DFT results

compound  case  theory  remark  result
amorphous Ta2O5 with 4.7 OH groups/nm²  C atom (in C4H12N2Ti; bonded to 3 H and N; one of 4 alike) of the adsorbed product of the step O-H* + O-Ti(NMe2)3* → (O)2Ti(NMe2)2* + HNMe2 (earlier: Ti(NMe2)4 binds at O-H and loses NMe2 as HNMe2), areal coverage of 0.79 per square nanometer  r2SCAN ΔSCF on r2SCAN+rVV10 geometries  not checked against measurements; one small patch, and a learned potential made the glass; the surface is metastable, as it has a lower form; the product may have lower forms  C 1s BE shift, ref. C bonded to 3 H and N in gaseous Ti(NMe2)4, averaged over 8 such atoms -0.84 eV; initial-state part of the C 1s shift (relative to C bonded to 3 H and N in gaseous Ti(NMe2)4, a mean over 8 such atoms) 0.09 eV; final-state (screening) part of the C 1s shift (relative to C bonded to 3 H and N in gaseous Ti(NMe2)4, a mean over 8 such atoms) -0.93 eV
bare (10-10) face of AlN  C atom (in C4H10AlO; bonded to 3 H and Al) of reacted AlMe2(OiPr) (split into C4H10AlO (on Al and N) and CH3 (on Al)), areal coverage of 0.59 per square nanometer  r2SCAN ΔSCF on r2SCAN+rVV10 geometries  not checked against measurements; other products may be lower  C 1s BE shift from the gas-phase DMAI value for C with bonds to 3 H and Al -0.88 eV; initial-state part of the C 1s shift (relative to C bonded to 3 H and Al in gaseous AlMe2(OiPr)) 0.26 eV; screening part of the C 1s XPS binding-energy shift relative to C bonded to 3 H and one Al in gas-phase DMAI -1.14 eV
SiO2(101) (α-cristobalite, OSiMe3: 2.4 nm⁻², OH: 2.4 nm⁻²)  C atom (in a molecule with no bond to the surface; bonded to 3 H and Hf) of intact adsorbed Hf(MeCp)2Me(OMe), areal coverage of 0.61 per square nanometer  HSE06 ΔSCF on r2SCAN+rVV10 geometries  not checked against measurements; one of several forms of this termination  core-level C 1s binding-energy shift (relative to C bonded to 3 H and Hf in gaseous Hf(MeCp)2Me(OMe)) -0.69 eV
amorphous InGaZnO4 with 6.9 OH per nm²  C atom (in C6H18N3Ta; bonded to 3 H and N; one of 6 alike) of the adsorbed product of the step O-H* + O-Ta(NMe2)4* → (O)2Ta(NMe2)3* + HNMe2 (earlier: Ta(NMe2)5 binds at O-H and loses NMe2 as HNMe2), coverage 0.86 per nm²  r2SCAN ΔSCF on r2SCAN+rVV10 geometries  not checked against measurements; one small patch, and a learned potential made the glass; the surface is metastable, as it has a lower form; the product may have lower forms  C 1s CLS relative to the C bound to 3 H and N in gas-phase PDMAT 0.36 eV; initial-state part of the C 1s shift (relative to C bonded to 3 H and N in gaseous Ta(NMe2)5) 1.10 eV; final-state (screening) part of the C 1s shift (relative to C bonded to 3 H and N in gaseous Ta(NMe2)5) -0.74 eV